DFT results

Al3Zr2Hf2 in P6/mmm, (0001) biaxial strain, ε = +2%; LDA; theoretical band-gap energy 0.0 eV